We ran HSE06 on the complex formed by S at the O position and Zr at the Si position in α-quartz SiO2 and found that its E_bind ((S(O)–Zr(Si))^{•} formed from S(O)^{•} + Zr(Si)^{×}, positive means attraction) is 0.81 eV, its E_bind ((S(O)–Zr(Si))^{×} formed from S(O)^{×} + Zr(Si)^{×}, positive means attraction) is 0.14 eV and its E_bind ((S(O)–Zr(Si))′ formed from S(O)^{×} + Zr(Si)′, positive means attraction) is 0.59 eV.
When the complex formed by C at the Al position and the H interstitial in corundum (Al2O3) is calculated with r²SCAN (remark: C_Al–H_i(-4) can rearrange into a lower defect; some electrons of C_Al–H_i(-4) may be the host's own; C_Al–H_i(-4) may not be converged; the host may rearrange around C_Al(-3)), the E_bind ((C(Al)–H(i))′′′′ formed from C(Al)′′′ + H(i)′, positive means attraction) is 1.83 eV.
When the complex formed by a C-on-Si antisite defect and the F interstitial in 4H-SiC (space group No. 186) is calculated with r²SCAN (remark: the host may rearrange around C_Si–F_i(+1); C_Si–F_i can rearrange into a lower defect), the E_bind ((C(Si)–F(i))^{•} formed from C(Si)^{×} + F(i)^{•}, positive means attraction) is 1.27 eV.
We ran HSE06 on the complex formed by a substitutional Au dopant and a substitutional Sb dopant in Si and found that its E_bind ((Au(Si)–Sb(Si))^{•} formed from Au(Si)^{×} + Sb(Si)^{•}, positive means attraction) is 0.24 eV, its E_bind ((Au(Si)–Sb(Si))^{×} formed from Au(Si)′ + Sb(Si)^{•}, positive means attraction) is 0.62 eV and its E_bind ((Au(Si)–Sb(Si))′ formed from Au(Si)′ + Sb(Si)^{•} + e⁻, positive means attraction) is 0.99 eV.
We ran HSE06 on the complex formed by Ge at the In position and Si at the In position in cubic In2O3 and found that its E_bind (Fermi level at the host's own trapped hole's level, positive means attraction) is -0.01 eV, its E_bind (EF = Ev + Eg/2, positive means attraction) is -0.01 eV, its E_bind (n-type limit, EF = Ec, positive means attraction) is -0.01 eV and its E_bind (neutral pair from neutral constituents, positive means attraction) is -0.01 eV.
We ran r²SCAN on the complex formed by N at the O position and the F interstitial in baddeleyite-type HfO2 (remark: N_O–F_i(0) can rearrange into a lower defect; N_O–F_i can rearrange into a lower defect; F_i can rearrange into a lower defect) and found that its E_bind ((N(O)–F(i))^{×} formed from N(O)^{•} + F(i)′, positive means attraction) is 1.53 eV.
We ran PBE0 on Hf on Si's site next to Hf on Si's site in beta-Si3N4 (space group P63/m) (remark: some electrons of Hf_Si–Hf_Si(-3) may be the host's own; some electrons of Hf_Si(-2) may be the host's own) and found that its E_bind ((Hf(Si)–Hf(Si))′′′ formed from Hf(Si)′′ + Hf(Si)′, positive means attraction) is -0.04 eV.
When the complex formed by Al at the Hf position and Sr at the Hf position in monoclinic ordered Hf0.5Zr0.5O2 (space group No. 7) (ordered alloy phase) is calculated with PBE0 (remark: the host may rearrange around Al_Hf–Sr_Hf(-1)), the E_bind ((Al(Hf)–Sr(Hf))′ formed from Al(Hf)′ + Sr(Hf)^{×}, positive means attraction) is 1.49 eV.
When the complex formed by N at the O position and the H interstitial in C-type Sc2O3 is calculated with PBE0 (remark: N_O–H_i(+5) may not be converged), the E_bind ((N(O)–H(i))^{•••••} formed from N(O)^{••••} + H(i)^{•}, positive means attraction) is -0.73 eV.
When the complex formed by Be at the Ga position and Ca at the Ga position in GaN is calculated with HSE06 (remark: the host may rearrange around Be_Ga–Ca_Ga(+1)), the E_bind (p-type limit, EF = Ev, positive means attraction) is 1.38 eV.
We ran HSE06 on the complex formed by Cl at the O position and a missing O atom in cuprite Cu2O (remark: the host may rearrange around Cl_O(-1)) and found that its E_bind (n-type limit, EF = Ec, positive means attraction) is 0.31 eV.
When the complex formed by the H interstitial and a native O interstitial in A-La2O3 is calculated with r²SCAN (remark: the host may rearrange around H_i–O_i(-3); H_i–O_i(-3) may not be converged), the E_bind ((H(i)–O(i))′′′ formed from H(i)′ + O(i)′′, positive means attraction) is 0.12 eV.